r2SCAN+rVV10 predicts that BaOsO5 (space group R32) (no spin) has a formation enthalpy of -1.77 eV atom⁻¹.
r2SCAN+rVV10 predicts that alpha-UO3 (space group P-3m1) has a formation enthalpy of -3.20 eV atom⁻¹. Experimentally, UO3 (phase not stated) has a formation enthalpy of -294 kcal/mol (298 K).